Computed values

r2SCAN gives cubic Ga₂Ni₆Y₃ (space group Im3̄m) an electrons per atom (filled shells, Y 4d) of 2.2, a band centre from the Fermi level (filled shells, Y 4d) of -2.41 eV, an electrons per atom (filled shells, Ni 3d) of 8.9, a band centre from the Fermi level (filled shells, Ni 3d) of -1.97 eV, an electrons per atom (filled shells, Ga 4s) of 1.2 and a band centre from the Fermi level (filled shells, Ga 4s) of -7.32 eV.
r2SCAN+rVV10 gives monoclinic La₆Ge₂AsTe₃ (space group C2/m) an electrons per atom (filled shells, La 5d) of 2.0, an electrons per atom (filled shells, La 4f) of 0.2, a band centre from the Fermi level (filled shells, La 4f) of -1.86 eV, an electrons per atom (filled shells, Ge 4s) of 1.4, a band centre from the Fermi level (filled shells, Ge 4s) of -7.53 eV and an electrons per atom (filled shells, Ge 4p) of 3.1.